DFT results

vdW-DF-cx predicts that GeSiO4 (110) (space group C222_1) (5.0 Å slab) (remark: doubtful: it includes the strain energy of another functional's geometry) has a surface energy of 0.69 J/m2.

PBEsol predicts that the (001) surface of Pd (space group Fm-3m) (3.9 Å film) has a surface energy of 1.93 J/m2. Experiment gives Pd (fcc, Fm-3m) a mean surface energy of 2.1 J/m².

PBEsol gives the (110) surface of rutile MgF2 (space group P42/mnm) (16.4 Å film) a surface energy of 0.67 J/m2.

SevenNet-l3i5 (machine-learned potential) predicts that the (010) surface of ZrTiSi2 (space group Pmn21) (13.4 Å film) has a surface energy of 2.22 J/m2.

PBE gives the (11-20) surface of wurtzite AlN (space group P63mc) (7.8 Å film) (remark: doubtful: it includes the strain energy of another functional's geometry) a surface energy of 2.47 J/m2.

PBE predicts that C54 titanium digermanide (010) (space group Fddd) (8.5 Å slab) has a surface energy of 1.25 J/m2.

r2SCAN gives a (101)-oriented surface of VSb2 (vanadium diantimonide) (space group I4/mcm) (6.3 Å slab) (remark: doubtful: it includes the strain energy of another functional's geometry) a surface energy of 0.58 J/m2.

PET-MAD-S 1.6 (machine-learned potential) predicts that the (100) surface of WMoSi4 (space group C2/m) (4.0 Å film) has a surface energy of 2.25 J/m2.

PBE+D3(BJ) gives Ge2N2O (110) (space group Imm2) (11.8 Å slab) (remark: doubtful: it includes the strain energy of another functional's geometry) a surface energy of 1.66 J/m2.

PET-OMat-S (machine-learned potential) gives WTl2Cl6 (110) (space group Fm-3m) (10.7 Å slab) a surface energy of 0.05 J/m2.

PBE gives VTiO4 (100) (space group I-4m2) (5.7 Å slab) a surface energy of 0.48 J/m2.

PBE predicts that a (001)-oriented surface of altaite (lead telluride) (12.9 Å slab) (remark: doubtful: it includes the strain energy of another functional's geometry) has a surface energy of 0.14 J/m2.